Calculations on Ge substituting for Si (site 4 of 4) in TiNbSi4 (space group Amm2) (5% Ge) with PBE yield a density of states within about 0.4 eV of the Fermi energy of 0.399 states/eV per atom. Calculations on a neutral N vacancy (VN) (next to 6 Zr) in Zr2Hf2N3 (space group #160) (28-atom supercell) with rSCAN yield a density of states within about 0.4 eV of the Fermi energy of 0.453 states/eV per atom. With PBE, we obtain for Pb incorporated on the Ba sublattice (PbBa) in cubic perovskite barium ruthenium trioxide (sublattice concentration 1/7) a density of states within about 0.4 eV of the Fermi energy of 0.644 states/eV per atom, a spin polarization P close to the Fermi level of -0.55 %, a net spin magnetization integrated over the cell of 9.55 μB and a largest single-site spin moment (m_max) of 0.965 μB. With r²SCAN, we obtain for Hg3MgLi4 (space group #229) a density of states within about 0.4 eV of the Fermi energy of 0.319 states/eV per atom, a Voigt–Reuss–Hill shear modulus of 17.08 GPa, a polycrystalline Young's modulus (Hill) of 44.10 GPa, a formation energy referenced to the Pm-3m phases of LiHg and LiMg of -10.16 meV/atom, a ν_VRH of 0.291 and an aggregate compressional wave velocity VP of 2.764 km/s.